r²SCAN+U predicts that triclinic U3InO10 in No. 2 has a minimum U–O interatomic distance of 1.85 angstrom and a minimum In–O interatomic distance of 2.07 angstrom.

r²SCAN gives CrPt6Sn in P4/mmm an unscreened plasma frequency of 4.03 eV, an rms Fermi velocity ⟨v_F²⟩^(1/2) of 2.94 ×10⁵ m/s, a bulk resistivity × electron mean free path of 10.6 ×10⁻¹⁶ Ω m², a smallest intraband plasma frequency of 3.92 eV, a plasma frequency along the direction where it is highest of 4.08 eV and an electrical resistivity times electron mean free path (ρ·λ) for transport along the best axis of 10.2 ×10⁻¹⁶ Ω m².